Simulation summary

Calculations on the band of the torsion of CH3 bonded to Si (mixed with the skeletal bend at OH bonded to two Al; skeletal bend at Al bonded to six O; 4 modes per cell) at the reacting site before the step O-SiMe3* + AlMe3 → O-AlMe2* + SiMe4 (earlier: SiMe3(NMe2) binds at O-H and loses NMe2 as HNMe2) on hydroxylated alpha-Al₂O₃ (0001) carrying 15.3 × 10¹⁴ bridging OH/cm² (1.4 nm² cell) with rev-vdW-DF2 (remark: such values missed their lab check in r2SCAN+rVV10; less sure, as it couples to atoms that were held) yield a harmonic wavenumber (intensity-weighted mean) of 332 cm-1.
With HSE06 ΔSCF, we obtain for an O atom (bonded to 1 H at 0.97 Å, 1 Ga at 1.88 Å, 1 Zn at 1.96 Å and 1 In at 2.30 Å; bonded to the added H; 4.2 Å into the amorphous InGaZn4O7 from the interface) at C on O's site with added H (charge +7; 2.8 Å into the amorphous InGaZn4O7 from the interface) in a stack of amorphous Al₂O₃ film on amorphous InGaZn₄O₇ (remark: atoms' shifts narrowly missed their lab check; one small model of the interface; includes a wider rearrangement of the stack; an unsure alignment; atoms move off their sites) a core-level O 1s binding-energy shift (relative to the mean line inside the amorphous InGaZn4O7 without the defect) of 3.05 eV.
With optB88-vdW//rev-vdW-DF2, we obtain for a layer of adsorbed CH₃ on Al-terminated D0₂₃-ZrAl₃(110) (1.47 nm² cell) (remark: not checked against measurements; the surface itself rearranges) a mean adsorption energy per adsorbate (negative if bound) (6.8 per nm²) of -2.05 eV and a mean adsorption energy per adsorbate (negative if bound) (10.2 per nm²) of -1.86 eV.
With HSE06, we obtain for molecular N₂ trapped interstitially in an amorphous In/Ga/Zn oxide, In:Ga:Zn = 1:4:1 (remark: a learned potential made the glass; not checked against measurements; a lower hop is often missed; one hop doesn't show how mobile it is; the sites that gave a value needn't be typical) a standard deviation over sites beside voids of the lowest single-hop barrier (charge 0, N2 moves to another place) of 0.79 eV.
With PBEsol, we obtain for the band of the O-H stretch of weakly hydrogen-bonded OH bonded to Si (the highest in wavenumber of 3 such; one mode per cell) at the reacting site after the step Hf-O-H* + TiCl4 → Hf-O-TiCl3* + HCl (earlier: HfCl4 binds at O-H and loses Cl as HCl, then H2O replaces the grafted group's Cl with OH, releasing HCl (three times)) on SiO₂(101) (α-cristobalite, 4.9 single silanols/nm²) (1.6 nm² cell) (remark: not checked against measurements; the product may have lower forms; rough, from few k-points) an infrared intensity (per cell, summed over both in-plane directions) of 270 km/mol.
Calculations on Si on Al's site next to Te on As's site in zinc-blende AlAs (F-43m) (charge 0, atom: Te with 3 Al at 2.63 to 2.64 Å, part of the defect) with r2SCAN ΔSCF (remark: such values missed their lab check, which had only other elements; one k-point can split like atoms by about 0.3 eV) yield a core-level Te 3d binding-energy shift (relative to Te on As's site at charge +1) of -0.94 eV, an initial-state part of the Te 3d shift (relative to Te on As's site at charge +1) of -0.99 eV and a final-state (screening) part of the Te 3d shift (relative to Te on As's site at charge +1) of 0.05 eV.
With r2SCAN, we obtain for 4H-SiC (space group P6₃mc) in which Zn replaces 2.78% of the C atoms (1.3×10²¹ cm⁻³) (periodic array of neutral dopants, site beside 4 Si (hexagonal), at the undoped r2SCAN lattice, site symmetry 3m, no spin-orbit coupling) (remark: not checked against measurements; another form is close in energy, and other methods may prefer it) a calculated mean energy of the Zn p level in the gap (above the valence band edge) of 1.54 eV, a calculated bottom of the Zn p level in the gap (above the valence band edge) of 1.05 eV, a calculated top of the Zn p level in the gap (above the valence band edge) of 2.19 eV, a filling of the Zn p level in the gap of 69 % and a share on Zn of the Zn p level in the gap of 29 %.
With r2SCAN on r2SCAN+rVV10 geometries, we obtain for a free-standing (001) slab of tetragonal (P42/nmc) Hf₀.₅Zr₀.₅O₂ with 6 cation layers (indexed on a 3.6 × 3.6 × 5.2 Å cell, Hf and Zr in alternate planes, with 4 H2O taken up on each face per 26 Å² cell) (remark: the same calculation in r2SCAN+rVV10 missed its lab check; the bare film is only metastable; it may have no barrier to the lower form; only metastable) an energy change from the bare film (per H2O taken up, negative if favorable) of -0.884 eV.
Calculations on an O atom (bonded to 4 In at 2.15 to 2.42 Å) in am-In₂O₃ (defect-free, quenched sample 6) with LAK on r2SCAN geometries (remark: such values missed their lab check; a learned potential made the glass) yield a quadrupole coupling C_Q of ¹⁷O of 3.93 MHz.
With HSE06, we obtain for a fluorine interstitial defect complexed with an oxygen interstitial defect in Si (net spin 1 μB at charge 0 and 0 μB at charge -1, in a metastable form at charge 0) (remark: one charge is never the lowest (negative U); such values missed their lab check) an effective phonon energy (charge 0, along the 0/-1 configuration coordinate) of 26 meV, a relaxation energy (charge -1, from the geometry of charge 0) of 0.47 eV, a Huang Rhys factor (charge -1, from the geometry of charge 0) of 13, an effective phonon energy (charge -1, along the 0/-1 configuration coordinate) of 37 meV and an emission width at 0 K (electron capture at charge 0) of 0.26 eV.
Calculations on an O atom (bonded to 3 In at 2.06 to 2.13 Å) in InGaZnO₄ quenched into the amorphous state at 3 K ps⁻¹ (defect-free, quenched sample 6) with LAK on r2SCAN geometries (remark: such values missed their lab check; a learned potential made the glass) yield a quadrupole coupling C_Q of ¹⁷O of 4.19 MHz.
Calculations on one impact of a neutral 50 eV Ar atom on initially bare monoclinic HfO2(-111), after adding 10.7 HF per nm² (incident along the normal, on a line that passes 1.26 Å from H 0.3 Å below the top and 1.79 Å from F 0.2 Å below the top, slab at 0 K) with r2SCAN+rVV10 on r2SCAN geometries (remark: not checked against measurements; a longer run might end differently; one trajectory, not a mean) yield a lasting energy change (of the relaxed slab and whatever left it, at rest, over the untouched slab and the free projectile) of 1.45 eV.
With one-shot HSE06 on r2SCAN+rVV10 orbitals and geometries, we obtain for a slab model of the antipolar orthorhombic Pbca HfO₂ (001) surface (free-standing, 6 cation layers) (indexed on a 10.0 × 5.2 × 5.0 Å cell, bare, doped with 1 Si for Hf per 52 Å² cell, dopants in the second cation layer) (remark: not checked against measurements; includes a lasting rearrangement of the host; the k-mesh can miss a band edge) an ionisation energy (face near the dopants) of 7.50 eV, an ionisation energy (far face) of 7.85 eV, an electron affinity (face near the dopants) of 2.27 eV, an electron affinity (far face) of 2.61 eV and a calculated band gap (counting any surface states) of 5.2 eV.
Calculations on the surface reaction Ti(CH₃)Cl₃* + SiH₃* → Ti(CH₃)Cl₂* + SiH₃Cl* on an Si/Ti-terminated (131) slab of the C54 polymorph of TiSi₂ (axes a < b < c) with optB88-vdW//rev-vdW-DF2 (remark: this method puts whole depositions too far uphill) yield a reaction energy (each species adsorbed separately) of 0.16 eV.
With r2SCAN+rVV10, we obtain for 2-atom Sn cluster on a free-standing MoS₂ monolayer with 1/16 of the top-layer S atoms removed (lowest form found, unreacted with the surface) (remark: this method missed its lab check; the flat form isn't level) a binding energy per atom against free atoms (positive if bound) of 3.12 eV.
Calculations on an O atom (bonded to 2 Ga and 1 Zn; 2.69 Å from the defect) at interstitial H (charge -1; as H on metal; nearest metals Ga at 1.6 Å, Ga at 2.0 Å, Ga at 2.5 Å, Ga at 3.1 Å and Zn at 3.4 Å) in amorphous Ga-Zn mixed oxide with a molar Ga-to-Zn ratio of 2:1 with r2SCAN (remark: such values missed their lab check; a learned potential made the glass; usually not the lowest form at this charge) yield a quadrupole coupling C_Q of ¹⁷O of 5.48 MHz and a field-gradient asymmetry η of 0.64.
Calculations on the reaction IrCl(CO)* → IrCl* + CO* on Si-terminated IrSi(011) (axes b < a < c) precovered with 2.5 Cl per nm² (1.57 nm² cell) with optB88-vdW//rev-vdW-DF2 (remark: the same calculation in rev-vdW-DF2 missed its lab check on clean surfaces' barriers; an adsorbed state may be short-lived) yield an activation barrier from the adsorbed reactant of 1.13 eV.
With ωB97M-V/SMD//B3LYP-D4, we obtain for the fourth transition state in the aqueous cleavage of the Ge-O bond of Ge(OH)F2-OSiH3 (a cluster model of SiGe's oxide) by OH⁻ (3 further explicit waters, etchant at 1 mol/L, associative path; at this point: 2 H transfers) a Ge-O Wiberg bond order (bond to the leaving group) of 0.41, an intrinsic atomic orbital charge on the central Ge of 1.74 e and an intrinsic atomic orbital charge on the leaving O of -0.92 e.
Calculations on HI* → H* + I* on F-precovered Mo(110) (10.7 F/nm²) (1.12 nm² cell) with rev-vdW-DF2 (remark: this method missed its lab check on clean surfaces' barriers; the layer rearranges into a higher form than its reference, and a lower one may exist; the layer has a lower arrangement that the search missed; the saddle is mainly another motion than the bond's breaking; the top lies below the separated reactants or products) yield a reverse activation barrier from the separately adsorbed products of 2.17 eV.
With harmonic transition-state theory on RPBE//rev-vdW-DF2, we obtain for Ni(CO)₄* → Ni(CO)₃* + CO* on H-precovered (10.7 nm⁻²) Al/Ni-terminated NiAl(110) (0.94 nm² cell) (remark: the saddle has no imaginary mode on a rigid slab; the layer rearranges into a higher form than its reference, and a lower one may exist; any barrier to entering the layer is left out; may be too fast, as any rise to the separated fragments isn't counted) a log10 of the reaction probability per collision from the gas (300 °C, if the layer doesn't block it) of -15.9.
Calculations on an O atom (bonded to 1 In, 1 Ga and 1 Zn; 3.51 Å from the defect) at interstitial H (charge +1; as a hydroxyl; nearest metals Ga at 2.4 Å, Ga at 2.6 Å, In at 2.7 Å, Ga at 2.8 Å and Ga at 3.0 Å) in amorphous oxide with a metal composition of In:Ga:Zn = 2:3:1 with HSE06 on r2SCAN geometries (remark: such values missed their lab check; a learned potential made the glass) yield a quadrupole coupling C_Q of ¹⁷O of 5.70 MHz.
Calculations on the elementary step SiH₃Cl* → SiH₂Cl* + H* on the Ni/Si-terminated NiSi(111) surface precovered by 1.3 iPr-amd nm⁻² (1.54 nm² cell, iPr-amd: N,N'-diisopropylacetamidinate) with harmonic transition-state theory on r2SCAN+rVV10//rev-vdW-DF2 (remark: the same calculation in rev-vdW-DF2 missed its lab check on clean surfaces' barriers; an adsorbed state may be short-lived; getting through the layer probably has a higher barrier; no saddle, as the path falls straight to the products) yield a log10 of the forward rate constant in s⁻¹ (200 °C) of 12.6, a log10 of the forward rate constant in s⁻¹ (300 °C) of 12.4 and a log10 of the forward rate constant in s⁻¹ (400 °C) of 12.2.
With r2SCAN+rVV10, we obtain for the etch reaction HfF4(s) + 3 H2O(g) → HfF(OH)3(g) + 3 HF(g) of bulk HfF4 (C2/c) an overall reaction energy per atom removed of 4.34 eV.
Calculations on Al on Sc's site next to a vacancy of O in cubic Sc2O3 (Ia-3) (charge +2, on the Sc site with 6 O at 2.08 to 2.16 Å, atom: Al with 5 O at 1.82 to 1.95 Å, part of the defect) with r2SCAN ΔSCF (remark: such values missed their lab check, which had only other elements) yield a core-level Al 2p binding-energy shift (relative to Al on Sc's site at charge 0) of 0.42 eV, an initial-state part of the Al 2p shift (relative to Al on Sc's site at charge 0) of 0.38 eV and a final-state (screening) part of the Al 2p shift (relative to Al on Sc's site at charge 0) of 0.04 eV.